DFT results

interstitial H near the interface of monoclinic HfO2(001) on amorphous SiO2, 2.3 Å into the monoclinic HfO2 from interface 2, bonded to 1 O at charge +1, bonded to 2 Hf at charge -1 by HISS (remark: one site in one model; a metastable level in HSE06; its depth differs with its charge; the same calculation in HSE06 missed its lab check) → transition level above valence band of monoclinic HfO2 (0/-1) 2.80 eV